Simulation summary

We ran HSE on Al2 Co3 Ge1 [#123] (remark: without LO-TO splitting) and found that its highest optical phonon frequency at Γ is 362 1/cm. We ran r²SCAN on C7 Si6 Sn1 [#160] and found that its m_h* (harmonic average over directions) is 0.603 m_0. We ran GGA-PBEsol on Ag2 Br2 Hg1 I2 [#1] ((010)-plane biaxial strain: +0.75%) and found that its volume per atom is 33.5 Å³/atom. We ran SevenNet-l3i5+D3(BJ) (machine-learned potential) on Cl4 S1 Sc4 Se3 [#42] ((001)-plane biaxial strain: +2%) and found that its volume per atom is 24.4 Å³/atom. When Ga1 In2 Sb1 Te6 [#6] is calculated with r2SCAN+rVV10, the ρ is 6.392 g/cc, the average nearest-neighbor distance is 2.856 Å, the lattice parameter along the a axis is 7.303 Å, the cell length b is 4.185 Å, the conventional unit cell angle β is 104.6 degrees and the average nearest-neighbor distance at the 6-coordinate Ga site is 2.939 Å. We ran SevenNet-0 (machine-learned potential) on Ge1 Hg2 P4 Sn1 [#82] (fixed Hg2SnGeAs4 cell) (remark: without LO-TO splitting) and found that its highest optical phonon frequency at Γ is 259 1/cm. When Al1 C2 Ga1 Ta4 [#187] is calculated with GGA-PBEsol, the volume per atom is 14.0 Å³/atom. When BaBi2Al2O7 [R32] (+1.5% biaxial strain in the (0001) plane, other dimensions held) is calculated with HSE (remark: without LO-TO splitting), the highest optical phonon frequency at Γ is 935 1/cm. We ran GAM on Cu4 Ti3 [#139] and found that its net magnetization is 0.06 μ_B/atom. When ordered InP0.4As0.6 [#8] is calculated with GFN1-xTB (tight binding), the isotropic shear modulus μ (Hill approximation) is 17.84 GPa, the E_Hill is 48.57 GPa, the ν (Hill average) is 0.361, the empirical Vickers hardness estimate is 2.694 GPa, the longitudinal sound velocity v_l (polycrystalline) is 3.970 km/s and the transverse sound velocity v_t of the polycrystalline aggregate is 1.849 km/s. We ran HSE on Ga2 La3 [#139] ((001)-plane biaxial strain: -3%) and found that its calculated bandgap energy is 0.00 eV. We ran EV93 on CdHg2S2Se [Cmc21] and found that its electron effective mass m* is 0.06 m_0.